First-principles data

Crystal  Symmetry  Case  expt.  Functional  Result
Ga5HfSc2  I4mm, tetragonal  -  -  vdW-DF3-opt2  mean density of states in a window of roughly ±0.4 eV centred on EF 0.480 states/eV per atom
YAgS2  -  (001) film, about 12 Å thick (on the ordered crystal's own axes)  -  OFR2  valence band maximum below the vacuum level 5.39 eV
PbVAsO6  P312  -  -  SevenNet-0 (machine-learned potential)  c44 29.15 GPa; ν_VRH 0.340; polycrystalline longitudinal elastic wave velocity vl 4.900 km s⁻¹; speed of sound (shear waves, polycrystal) 2.415 km s⁻¹; elastic Debye temperature θD 339.8 K
full-Heusler GaMnCo2(110)  -  8.0 Å thick layer  -  vdW-DF-cx  vacuum work function 4.55 eV
NiAs-type TiSe  -  zirconium-on-titanium substitution, sublattice concentration 1/18  -  DFT-r2SCAN  ΔE_sub -0.23 eV
CuSr2S3  Immm, orthorhombic  -  -  vdW-DF-C09  volume 23.1 Å3/atom
Al9Ni2Ba  P6/mmm, hexagonal  -  a = 7.93, c = 3.96 Å (single crystal, X-ray diffraction)  DFT-r2SCAN  cell length a 7.904 Å; c-axis lattice parameter 3.958 Å
Ta3WS7Se  Cm  N substituting for S (site 6 of 7), 1 in 21  -  HSE03  mean density of states in a window of roughly ±0.4 eV centred on EF 0.381 states/eV per atom